Relaxed structures from a DFT study of an adlayer of HCOO on Rh(100)

They can include metastable forms and reference structures, such as a clean host or a free molecule. Learned potentials proposed many of the starting structures, and made any amorphous part.

A slab (C13H13O26Rh80), relaxed in rev-vdW-DF2 with the first 48 atoms held:
132
Lattice="10.7803 0 0 0 10.7803 0 0 0 25" pbc="T T F"
Rh 0 0 6
Rh 2.695 0 6
Rh 5.39 0 6
Rh 8.085 0 6
Rh 0 2.695 6
Rh 2.695 2.695 6
Rh 5.39 2.695 6
Rh 8.085 2.695 6
Rh 0 5.39 6
Rh 2.695 5.39 6
Rh 5.39 5.39 6
Rh 8.085 5.39 6
Rh 0 8.085 6
Rh 2.695 8.085 6
Rh 5.39 8.085 6
Rh 8.085 8.085 6
Rh 1.347 1.347 7.906
Rh 4.043 1.347 7.906
Rh 6.738 1.347 7.906
Rh 9.433 1.347 7.906
Rh 1.347 4.043 7.906
Rh 4.043 4.043 7.906
Rh 6.738 4.043 7.906
Rh 9.433 4.043 7.906
Rh 1.347 6.738 7.906
Rh 4.043 6.738 7.906
Rh 6.738 6.738 7.906
Rh 9.433 6.738 7.906
Rh 1.347 9.433 7.906
Rh 4.043 9.433 7.906
Rh 6.738 9.433 7.906
Rh 9.433 9.433 7.906
Rh 0 0 9.811
Rh 2.695 0 9.811
Rh 5.39 0 9.811
Rh 8.085 0 9.811
Rh 0 2.695 9.811
Rh 2.695 2.695 9.811
Rh 5.39 2.695 9.811
Rh 8.085 2.695 9.811
Rh 0 5.39 9.811
Rh 2.695 5.39 9.811
Rh 5.39 5.39 9.811
Rh 8.085 5.39 9.811
Rh 0 8.085 9.811
Rh 2.695 8.085 9.811
Rh 5.39 8.085 9.811
Rh 8.085 8.085 9.811
Rh 1.32 1.316 11.744
Rh 4.008 1.343 11.69
Rh 9.425 1.345 11.75
Rh 6.743 1.391 11.706
Rh 4.045 4.051 11.691
Rh 6.792 4.076 11.743
Rh 4.021 6.739 11.674
Rh 6.745 6.759 11.703
Rh 1.36 9.417 11.71
Rh 6.762 9.445 11.676
Rh 4.042 9.457 11.685
Rh 1.349 4.027 11.775
Rh 9.473 4.038 11.815
Rh 1.324 6.719 11.768
Rh 9.405 6.702 11.788
Rh 9.432 9.396 11.791
Rh 5.372 0.057 13.489
Rh 5.404 2.753 13.516
Rh 5.364 5.449 13.497
Rh 2.767 8.071 13.537
Rh 5.404 8.138 13.481
Rh 8.017 0.01 13.576
Rh 2.746 2.659 13.555
Rh 2.772 5.363 13.604
Rh 0.033 8.114 13.644
Rh 2.748 10.723 13.616
Rh 0.038 2.633 13.676
Rh 8.039 2.64 13.664
Rh 7.986 5.351 13.732
Rh 7.982 8.089 13.652
Rh 10.715 10.745 13.695
Rh 0.085 5.443 13.81
O 9.344 5.981 15.145
O 0.892 6.949 15.148
O 10.175 9.349 15.137
O 0.237 1.269 15.235
O 0.309 3.894 15.228
O 5.459 0.333 15.475
O 3.132 2.018 15.493
O 5.166 2.956 15.498
O 5.195 5.783 15.495
O 3.244 7.818 15.492
O 5.324 8.581 15.453
O 2.158 10.285 15.469
O 2.812 4.799 15.551
O 7.648 10.64 15.595
O 8.351 2.622 15.669
O 7.216 4.889 15.661
O 7.723 7.933 15.652
C 6.509 0.047 16.118
C 4.202 2.365 16.078
C 4.297 8.196 16.07
H 9.304 0.668 16.249
C 6.131 5.258 16.176
C 10.251 1.181 16.394
H 1.609 2.787 16.398
C 0.924 3.634 16.441
C 9.28 5.471 16.438
C 9.973 8.982 16.433
H 9.318 4.388 16.48
C 1.067 6.985 16.503
H 9.753 7.91 16.494
C 3.286 5.159 16.739
C 2.469 10.45 16.745
C 7.873 2.633 16.903
C 7.335 7.981 16.905
H 0.978 5.985 16.95
H 3.26 6.231 16.973
H 4.313 2.121 17.141
O 1.287 7.987 17.137
H 5.948 5.023 17.233
H 4.336 8.152 17.168
H 6.409 10.681 17.203
O 6.844 2.143 17.329
O 3.572 10.369 17.257
O 10.679 1.625 17.426
O 0.649 4.278 17.422
O 9.264 6.222 17.381
O 9.938 9.727 17.376
H 1.563 10.638 17.355
O 6.553 7.23 17.471
H 7.819 8.792 17.487
H 8.581 3.117 17.612
O 3.627 4.34 17.577

A slab (C13H13O26Rh80), relaxed in rev-vdW-DF2 with the first 48 atoms held:
132
Lattice="10.7803 0 0 0 10.7803 0 0 0 25" pbc="T T F"
Rh 0 0 6
Rh 2.695 0 6
Rh 5.39 0 6
Rh 8.085 0 6
Rh 0 2.695 6
Rh 2.695 2.695 6
Rh 5.39 2.695 6
Rh 8.085 2.695 6
Rh 0 5.39 6
Rh 2.695 5.39 6
Rh 5.39 5.39 6
Rh 8.085 5.39 6
Rh 0 8.085 6
Rh 2.695 8.085 6
Rh 5.39 8.085 6
Rh 8.085 8.085 6
Rh 1.347 1.347 7.906
Rh 4.043 1.347 7.906
Rh 6.738 1.347 7.906
Rh 9.433 1.347 7.906
Rh 1.347 4.043 7.906
Rh 4.043 4.043 7.906
Rh 6.738 4.043 7.906
Rh 9.433 4.043 7.906
Rh 1.347 6.738 7.906
Rh 4.043 6.738 7.906
Rh 6.738 6.738 7.906
Rh 9.433 6.738 7.906
Rh 1.347 9.433 7.906
Rh 4.043 9.433 7.906
Rh 6.738 9.433 7.906
Rh 9.433 9.433 7.906
Rh 0 0 9.811
Rh 2.695 0 9.811
Rh 5.39 0 9.811
Rh 8.085 0 9.811
Rh 0 2.695 9.811
Rh 2.695 2.695 9.811
Rh 5.39 2.695 9.811
Rh 8.085 2.695 9.811
Rh 0 5.39 9.811
Rh 2.695 5.39 9.811
Rh 5.39 5.39 9.811
Rh 8.085 5.39 9.811
Rh 0 8.085 9.811
Rh 2.695 8.085 9.811
Rh 5.39 8.085 9.811
Rh 8.085 8.085 9.811
Rh 1.368 1.333 11.744
Rh 4.077 1.355 11.734
Rh 9.403 1.359 11.693
Rh 1.307 4.049 11.727
Rh 6.72 3.999 11.718
Rh 9.401 4.047 11.681
Rh 1.356 6.74 11.687
Rh 6.726 6.728 11.673
Rh 9.461 6.743 11.747
Rh 4.035 6.772 11.736
Rh 1.362 9.391 11.747
Rh 6.705 9.421 11.729
Rh 9.419 9.437 11.711
Rh 6.724 1.319 11.799
Rh 4.004 4.017 11.758
Rh 4.045 9.471 11.767
Rh 0.024 0.023 13.519
Rh 0.001 2.698 13.525
Rh 2.706 5.408 13.53
Rh 5.373 5.393 13.512
Rh 8.04 5.394 13.511
Rh 8.132 8.064 13.513
Rh 2.652 0.029 13.62
Rh 8.18 0 13.617
Rh 10.708 5.345 13.621
Rh 5.365 2.714 13.686
Rh 8.155 2.734 13.675
Rh 2.62 2.767 13.696
Rh 5.441 8.041 13.699
Rh 0 8.069 13.67
Rh 2.719 8.07 13.658
Rh 5.362 10.768 13.717
O 1.657 1.444 15.099
O 10.037 6.732 15.08
O 1.373 8.737 15.15
O 9.638 10.013 15.145
O 6.851 0.102 15.196
O 9.508 2.383 15.192
O 6.752 2.831 15.203
O 4.11 7.543 15.161
O 6.983 8.113 15.209
O 3.989 2.985 15.262
O 3.961 10.362 15.258
O 0.47 4.383 15.414
O 5.538 5.324 15.53
O 7.771 5.382 15.518
O 2.273 5.672 15.504
C 1.361 5 16.066
C 6.659 5.301 16.114
C 3.959 0.243 16.442
H 10.041 0.791 16.448
H 4.433 1.229 16.416
C 1.623 1.603 16.449
C 9.592 3.095 16.41
H 9.178 4.103 16.391
C 9.94 10.48 16.37
C 6.7 2.474 16.508
C 4.022 3.672 16.485
H 3.55 4.65 16.471
C 9.893 6.836 16.454
C 4.3 7.726 16.537
C 7.354 8.067 16.505
C 1.624 8.479 16.473
C 6.983 10.712 16.51
H 5.906 1.769 16.735
H 9.848 7.894 16.748
H 8.251 8.676 16.694
H 4.812 8.665 16.783
H 7.953 0.291 16.898
H 2.272 9.272 16.899
H 1.247 0.709 16.969
O 1.96 2.606 17.026
O 1.221 7.544 17.11
H 1.337 4.959 17.165
H 6.667 5.179 17.206
O 9.754 5.907 17.201
O 6.129 10.264 17.245
O 10.095 2.535 17.347
O 3.917 6.908 17.322
O 10.07 9.739 17.329
O 7.432 2.924 17.355
O 6.788 7.446 17.369
O 3.389 10.596 17.422
O 4.569 3.207 17.45

A slab (C14H14O28Rh80), relaxed in rev-vdW-DF2 with the first 48 atoms held:
136
Lattice="10.7803 0 0 0 10.7803 0 0 0 25" pbc="T T F"
Rh 0 0 6
Rh 2.695 0 6
Rh 5.39 0 6
Rh 8.085 0 6
Rh 0 2.695 6
Rh 2.695 2.695 6
Rh 5.39 2.695 6
Rh 8.085 2.695 6
Rh 0 5.39 6
Rh 2.695 5.39 6
Rh 5.39 5.39 6
Rh 8.085 5.39 6
Rh 0 8.085 6
Rh 2.695 8.085 6
Rh 5.39 8.085 6
Rh 8.085 8.085 6
Rh 1.347 1.347 7.906
Rh 4.043 1.347 7.906
Rh 6.738 1.347 7.906
Rh 9.433 1.347 7.906
Rh 1.347 4.043 7.906
Rh 4.043 4.043 7.906
Rh 6.738 4.043 7.906
Rh 9.433 4.043 7.906
Rh 1.347 6.738 7.906
Rh 4.043 6.738 7.906
Rh 6.738 6.738 7.906
Rh 9.433 6.738 7.906
Rh 1.347 9.433 7.906
Rh 4.043 9.433 7.906
Rh 6.738 9.433 7.906
Rh 9.433 9.433 7.906
Rh 0 0 9.811
Rh 2.695 0 9.811
Rh 5.39 0 9.811
Rh 8.085 0 9.811
Rh 0 2.695 9.811
Rh 2.695 2.695 9.811
Rh 5.39 2.695 9.811
Rh 8.085 2.695 9.811
Rh 0 5.39 9.811
Rh 2.695 5.39 9.811
Rh 5.39 5.39 9.811
Rh 8.085 5.39 9.811
Rh 0 8.085 9.811
Rh 2.695 8.085 9.811
Rh 5.39 8.085 9.811
Rh 8.085 8.085 9.811
Rh 4.005 1.317 11.735
Rh 9.399 1.324 11.722
Rh 1.326 1.387 11.733
Rh 6.719 1.387 11.729
Rh 1.331 4.04 11.733
Rh 9.403 4.027 11.723
Rh 6.717 4.053 11.737
Rh 1.407 6.75 11.697
Rh 6.796 6.756 11.696
Rh 1.339 9.447 11.731
Rh 4.008 9.386 11.692
Rh 6.715 9.444 11.727
Rh 9.405 9.393 11.691
Rh 4.026 3.99 11.78
Rh 4.114 6.72 11.777
Rh 9.508 6.737 11.765
Rh 5.302 0.042 13.54
Rh 10.715 0.072 13.543
Rh 2.74 5.407 13.537
Rh 8.141 5.408 13.515
Rh 5.42 2.712 13.642
Rh 10.762 2.698 13.567
Rh 0.037 5.358 13.643
Rh 8.135 8.022 13.643
Rh 0.029 8.161 13.608
Rh 5.419 8.162 13.617
Rh 2.639 10.727 13.588
Rh 7.979 10.748 13.559
Rh 5.451 5.395 13.675
Rh 2.744 8.009 13.656
Rh 2.569 2.72 13.786
Rh 8.076 2.754 13.753
O 1.074 9.719 14.878
O 6.399 9.7 14.92
O 9.363 0.065 15.093
O 4.042 0.553 15.114
O 4.064 3.173 15.072
O 5.138 6.848 15.134
O 10.649 6.789 15.108
O 6.836 1.913 15.215
O 9.53 2.714 15.22
O 0.673 4.405 15.397
O 1.661 1.801 15.493
O 6.1 4.567 15.486
O 2.605 5.493 15.543
O 8.095 5.538 15.509
O 8.403 8.261 15.692
O 2.755 8.083 15.812
C 1.596 4.959 16.08
C 7.088 5.047 16.106
H 4.093 9.536 16.09
C 1.184 9.909 16.221
C 6.689 9.979 16.23
C 9.657 0.528 16.328
H 7.618 10.54 16.337
C 3.999 10.611 16.262
H 10.63 1.01 16.352
C 9.728 3.411 16.462
C 4.29 3.47 16.459
H 9.34 4.423 16.463
C 10.446 6.911 16.46
C 5.039 7.005 16.488
H 2.05 10.507 16.473
C 6.955 2.048 16.567
H 3.978 4.49 16.686
H 10.619 7.954 16.746
C 1.805 2.067 16.778
H 5.247 8.045 16.77
C 8.17 8.002 16.971
H 6.463 1.237 17.114
O 7.59 2.905 17.134
C 2.641 7.87 17.118
O 0.402 9.532 17.061
O 4.893 2.74 17.184
H 1.482 5.034 17.165
H 7.075 5.071 17.201
O 10.119 6.032 17.21
O 6.042 9.644 17.19
O 3.769 0.358 17.328
O 8.938 0.4 17.29
O 2.309 3.048 17.297
O 4.744 6.14 17.27
H 1.389 1.284 17.44
O 10.297 2.876 17.367
O 7.342 7.258 17.457
H 8.824 8.62 17.625
O 1.868 7.126 17.686
H 3.32 8.512 17.724

A slab (C14H14O28Rh80), relaxed in rev-vdW-DF2 with the first 48 atoms held:
136
Lattice="10.7803 0 0 0 10.7803 0 0 0 25" pbc="T T F"
Rh 0 0 6
Rh 2.695 0 6
Rh 5.39 0 6
Rh 8.085 0 6
Rh 0 2.695 6
Rh 2.695 2.695 6
Rh 5.39 2.695 6
Rh 8.085 2.695 6
Rh 0 5.39 6
Rh 2.695 5.39 6
Rh 5.39 5.39 6
Rh 8.085 5.39 6
Rh 0 8.085 6
Rh 2.695 8.085 6
Rh 5.39 8.085 6
Rh 8.085 8.085 6
Rh 1.347 1.347 7.906
Rh 4.043 1.347 7.906
Rh 6.738 1.347 7.906
Rh 9.433 1.347 7.906
Rh 1.347 4.043 7.906
Rh 4.043 4.043 7.906
Rh 6.738 4.043 7.906
Rh 9.433 4.043 7.906
Rh 1.347 6.738 7.906
Rh 4.043 6.738 7.906
Rh 6.738 6.738 7.906
Rh 9.433 6.738 7.906
Rh 1.347 9.433 7.906
Rh 4.043 9.433 7.906
Rh 6.738 9.433 7.906
Rh 9.433 9.433 7.906
Rh 0 0 9.811
Rh 2.695 0 9.811
Rh 5.39 0 9.811
Rh 8.085 0 9.811
Rh 0 2.695 9.811
Rh 2.695 2.695 9.811
Rh 5.39 2.695 9.811
Rh 8.085 2.695 9.811
Rh 0 5.39 9.811
Rh 2.695 5.39 9.811
Rh 5.39 5.39 9.811
Rh 8.085 5.39 9.811
Rh 0 8.085 9.811
Rh 2.695 8.085 9.811
Rh 5.39 8.085 9.811
Rh 8.085 8.085 9.811
Rh 1.342 1.386 11.742
Rh 6.721 1.373 11.736
Rh 9.43 1.354 11.686
Rh 1.325 4.042 11.734
Rh 6.712 4.048 11.733
Rh 9.403 4.035 11.723
Rh 1.399 6.751 11.695
Rh 6.786 6.761 11.691
Rh 1.343 9.447 11.739
Rh 4.011 9.384 11.704
Rh 6.712 9.439 11.732
Rh 9.41 9.403 11.685
Rh 4.021 1.299 11.758
Rh 4.018 3.974 11.783
Rh 4.098 6.703 11.765
Rh 9.501 6.746 11.76
Rh 8.013 0.003 13.501
Rh 10.698 0.085 13.55
Rh 2.72 5.404 13.538
Rh 8.131 5.419 13.503
Rh 5.38 0.002 13.605
Rh 10.755 2.7 13.575
Rh 0.017 5.374 13.641
Rh 5.426 8.055 13.607
Rh 8.101 8.085 13.626
Rh 0.014 8.176 13.607
Rh 2.647 10.725 13.601
Rh 5.406 2.698 13.653
Rh 8.066 2.75 13.747
Rh 5.449 5.362 13.663
Rh 2.726 8.012 13.65
Rh 2.572 2.722 13.785
O 1.065 9.752 14.898
O 9.307 0.04 15.077
O 4.006 0.591 15.11
O 4.053 3.21 15.086
O 5.007 6.778 15.132
O 10.598 6.809 15.111
O 5.811 9.462 15.114
O 6.792 1.931 15.196
O 9.501 2.703 15.22
O 0.615 4.412 15.395
O 1.615 1.814 15.473
O 6.113 4.587 15.492
O 2.539 5.515 15.541
O 8.104 5.561 15.491
O 8.293 8.326 15.644
O 2.755 8.115 15.811
H 7.317 10.531 15.994
C 1.534 4.973 16.079
C 7.106 5.065 16.101
H 3.913 9.643 16.216
C 1.141 9.926 16.24
C 6.448 9.914 16.215
C 3.905 10.73 16.314
C 9.512 0.465 16.35
H 10.464 0.977 16.457
C 9.686 3.384 16.467
C 4.259 3.539 16.459
H 9.309 4.399 16.479
C 10.377 6.925 16.462
C 4.983 6.991 16.481
H 2.012 10.5 16.533
C 6.89 2.042 16.56
H 3.905 4.549 16.668
H 5.2 8.035 16.732
H 10.515 7.974 16.746
C 1.752 2.092 16.755
C 8.09 8.049 16.926
H 6.369 1.234 17.084
O 7.553 2.869 17.137
C 2.601 7.882 17.108
O 0.33 9.55 17.054
O 8.726 0.291 17.245
O 4.887 2.86 17.212
H 1.414 5.058 17.163
H 7.113 5.065 17.196
O 10.067 6.039 17.211
O 3.746 0.56 17.344
O 2.251 3.08 17.267
O 4.705 6.155 17.301
O 6.051 9.693 17.336
H 1.337 1.312 17.419
O 10.246 2.838 17.373
O 7.295 7.269 17.409
O 1.793 7.155 17.649
H 8.727 8.686 17.575
H 3.291 8.489 17.74

A slab (C14H14O28Rh80), relaxed in rev-vdW-DF2 with the first 48 atoms held:
136
Lattice="10.7803 0 0 0 10.7803 0 0 0 25" pbc="T T F"
Rh 0 0 6
Rh 2.695 0 6
Rh 5.39 0 6
Rh 8.085 0 6
Rh 0 2.695 6
Rh 2.695 2.695 6
Rh 5.39 2.695 6
Rh 8.085 2.695 6
Rh 0 5.39 6
Rh 2.695 5.39 6
Rh 5.39 5.39 6
Rh 8.085 5.39 6
Rh 0 8.085 6
Rh 2.695 8.085 6
Rh 5.39 8.085 6
Rh 8.085 8.085 6
Rh 1.347 1.347 7.906
Rh 4.043 1.347 7.906
Rh 6.738 1.347 7.906
Rh 9.433 1.347 7.906
Rh 1.347 4.043 7.906
Rh 4.043 4.043 7.906
Rh 6.738 4.043 7.906
Rh 9.433 4.043 7.906
Rh 1.347 6.738 7.906
Rh 4.043 6.738 7.906
Rh 6.738 6.738 7.906
Rh 9.433 6.738 7.906
Rh 1.347 9.433 7.906
Rh 4.043 9.433 7.906
Rh 6.738 9.433 7.906
Rh 9.433 9.433 7.906
Rh 0 0 9.811
Rh 2.695 0 9.811
Rh 5.39 0 9.811
Rh 8.085 0 9.811
Rh 0 2.695 9.811
Rh 2.695 2.695 9.811
Rh 5.39 2.695 9.811
Rh 8.085 2.695 9.811
Rh 0 5.39 9.811
Rh 2.695 5.39 9.811
Rh 5.39 5.39 9.811
Rh 8.085 5.39 9.811
Rh 0 8.085 9.811
Rh 2.695 8.085 9.811
Rh 5.39 8.085 9.811
Rh 8.085 8.085 9.811
Rh 4.02 1.305 11.744
Rh 9.407 1.298 11.736
Rh 1.339 1.392 11.739
Rh 6.72 1.388 11.749
Rh 1.346 4.054 11.72
Rh 6.714 4.054 11.739
Rh 4.092 6.711 11.741
Rh 6.775 6.745 11.69
Rh 9.461 6.707 11.722
Rh 1.383 6.756 11.683
Rh 4.018 9.387 11.695
Rh 6.727 9.443 11.744
Rh 9.407 9.387 11.689
Rh 1.338 9.459 11.732
Rh 4.046 3.993 11.775
Rh 9.43 3.994 11.758
Rh 2.734 5.424 13.507
Rh 8.121 5.419 13.529
Rh 10.774 8.162 13.519
Rh 10.778 2.704 13.635
Rh 0.017 5.423 13.643
Rh 2.688 8.041 13.641
Rh 8.091 8.011 13.646
Rh 5.393 8.139 13.56
Rh 2.625 10.735 13.62
Rh 8.028 10.717 13.626
Rh 5.326 10.766 13.573
Rh 10.711 10.763 13.575
Rh 5.389 2.69 13.696
Rh 8.066 2.74 13.661
Rh 2.689 2.777 13.731
Rh 5.427 5.401 13.701
O 9.402 0.46 15.132
O 1.335 2.073 15.115
O 5.181 6.896 15.14
O 10.7 6.931 15.077
O 6.625 9.928 15.081
O 1.21 10.063 15.09
O 3.984 0.305 15.164
O 6.717 2.056 15.204
O 9.428 3.043 15.163
O 4.05 2.874 15.262
O 0.58 4.576 15.427
O 6.026 4.578 15.545
O 8.139 5.304 15.524
O 2.584 5.527 15.485
O 8.269 8.035 15.731
O 2.758 8.133 15.729
H 4.523 9.296 15.989
C 7.102 4.886 16.125
C 1.575 5.006 16.057
C 4.163 10.289 16.249
C 10.477 7.083 16.436
H 9.431 9.605 16.388
C 6.874 10.135 16.387
C 1.398 10.309 16.401
C 9.472 10.7 16.383
C 6.369 1.821 16.487
C 1.247 2.162 16.47
C 9.297 3.231 16.515
C 4.136 3.534 16.544
H 3.797 4.565 16.51
C 5.049 7.015 16.5
H 7.615 0.129 16.568
H 2.156 0.284 16.617
H 5.397 1.327 16.562
H 10.718 8.12 16.719
H 8.269 2.978 16.838
H 5.358 8.019 16.83
H 0.364 1.635 16.86
C 8.022 7.718 16.987
C 2.603 7.865 17.017
H 1.581 4.907 17.149
O 2.072 2.684 17.175
H 7.158 4.71 17.209
O 4.628 6.164 17.236
O 10.08 6.219 17.16
O 10.152 3.521 17.3
O 6.365 9.555 17.318
O 0.82 9.727 17.291
O 9.553 0.64 17.352
O 7.23 6.911 17.437
O 3.948 10.703 17.364
O 7.044 2.064 17.465
O 4.608 3 17.499
O 1.84 7.078 17.542
H 8.632 8.313 17.701
H 3.255 8.49 17.662

A slab (C14H14O28Rh80), relaxed in rev-vdW-DF2 with the first 48 atoms held:
136
Lattice="10.7803 0 0 0 10.7803 0 0 0 25" pbc="T T F"
Rh 0 0 6
Rh 2.695 0 6
Rh 5.39 0 6
Rh 8.085 0 6
Rh 0 2.695 6
Rh 2.695 2.695 6
Rh 5.39 2.695 6
Rh 8.085 2.695 6
Rh 0 5.39 6
Rh 2.695 5.39 6
Rh 5.39 5.39 6
Rh 8.085 5.39 6
Rh 0 8.085 6
Rh 2.695 8.085 6
Rh 5.39 8.085 6
Rh 8.085 8.085 6
Rh 1.347 1.347 7.906
Rh 4.043 1.347 7.906
Rh 6.738 1.347 7.906
Rh 9.433 1.347 7.906
Rh 1.347 4.043 7.906
Rh 4.043 4.043 7.906
Rh 6.738 4.043 7.906
Rh 9.433 4.043 7.906
Rh 1.347 6.738 7.906
Rh 4.043 6.738 7.906
Rh 6.738 6.738 7.906
Rh 9.433 6.738 7.906
Rh 1.347 9.433 7.906
Rh 4.043 9.433 7.906
Rh 6.738 9.433 7.906
Rh 9.433 9.433 7.906
Rh 0 0 9.811
Rh 2.695 0 9.811
Rh 5.39 0 9.811
Rh 8.085 0 9.811
Rh 0 2.695 9.811
Rh 2.695 2.695 9.811
Rh 5.39 2.695 9.811
Rh 8.085 2.695 9.811
Rh 0 5.39 9.811
Rh 2.695 5.39 9.811
Rh 5.39 5.39 9.811
Rh 8.085 5.39 9.811
Rh 0 8.085 9.811
Rh 2.695 8.085 9.811
Rh 5.39 8.085 9.811
Rh 8.085 8.085 9.811
Rh 4.022 1.295 11.748
Rh 9.412 1.296 11.748
Rh 1.333 4.052 11.72
Rh 6.723 4.052 11.72
Rh 4.081 6.715 11.72
Rh 9.472 6.715 11.72
Rh 1.383 6.757 11.678
Rh 6.773 6.757 11.678
Rh 4.014 9.388 11.698
Rh 9.405 9.388 11.698
Rh 1.336 9.457 11.749
Rh 6.726 9.457 11.748
Rh 1.337 1.397 11.754
Rh 6.728 1.397 11.754
Rh 4.042 3.986 11.761
Rh 9.432 3.986 11.76
Rh 2.735 5.421 13.492
Rh 8.126 5.421 13.492
Rh 5.384 8.144 13.545
Rh 10.774 8.144 13.546
Rh 0.023 5.409 13.628
Rh 5.413 5.408 13.627
Rh 2.693 8.018 13.646
Rh 8.084 8.018 13.644
Rh 2.646 10.711 13.649
Rh 8.035 10.712 13.648
Rh 5.322 10.75 13.586
Rh 10.713 10.751 13.587
Rh 5.361 2.677 13.681
Rh 10.751 2.678 13.68
Rh 2.686 2.755 13.71
Rh 8.075 2.755 13.71
O 4.013 0.48 15.148
O 9.402 0.477 15.147
O 1.352 2.009 15.082
O 6.744 2.007 15.084
O 5.237 6.867 15.088
O 10.628 6.867 15.09
O 1.217 9.963 15.089
O 6.603 9.96 15.086
O 4.032 3.091 15.257
O 9.422 3.09 15.256
O 0.632 4.533 15.386
O 6.023 4.532 15.384
O 2.663 5.428 15.475
O 8.053 5.429 15.474
O 2.809 8.021 15.759
O 8.195 8.019 15.755
C 1.642 4.917 16.022
C 7.032 4.917 16.022
H 3.995 9.503 16.218
H 9.396 9.494 16.206
C 4.082 10.59 16.341
C 9.472 10.58 16.337
C 1.303 1.848 16.445
C 6.698 1.851 16.448
C 5.021 6.928 16.448
C 10.412 6.929 16.45
C 1.402 10.033 16.418
C 6.789 10.033 16.414
C 4.124 3.419 16.582
C 9.516 3.42 16.581
H 0.406 1.294 16.741
H 5.801 1.3 16.749
H 2.237 10.664 16.726
H 7.625 10.664 16.72
H 5.237 7.949 16.794
H 10.629 7.949 16.796
H 3.313 4.034 16.943
H 8.713 4.046 16.94
C 2.614 7.718 17.032
C 8.001 7.718 17.028
H 1.628 4.755 17.111
H 7.018 4.755 17.11
O 4.651 6.014 17.128
O 10.041 6.016 17.131
O 2.199 2.141 17.194
O 7.595 2.147 17.195
O 5.04 3.133 17.308
O 10.43 3.127 17.307
O 0.735 9.477 17.26
O 6.122 9.48 17.257
O 4.208 0.415 17.378
O 9.593 0.401 17.376
O 1.828 6.929 17.518
O 7.215 6.93 17.516
H 3.261 8.316 17.714
H 8.651 8.315 17.709
